Calculated properties

alpha-quartz O2Si, pair made of an oxygen self-interstitial and tin on the silicon site, charge +2, spin 1, about C1 symmetry, nucleus: O with 1 Si at 1.62 Å and 1 Sn at 1.94 Å, 2.61 Å from the atom with the most spin
functional: r²SCAN on HSE06 geometries
quadrupole coupling eQVzz/h of ¹⁷O: -5.52 MHz
net spin on the atom (in its Voronoi cell): 0.035 electrons

monoclinic HfO2, nitrogen interstitial, charge 0, spin 1/2, about C1 symmetry, nucleus: O with 3 Hf at 2.04 to 2.16 Å, 2.5 Å from the atom with the most spin
functional: r²SCAN on HSE06 geometries
quadrupole coupling eQVzz/h of ¹⁷O: 0.72 MHz
net spin on the atom (in its Voronoi cell): 0.056 electrons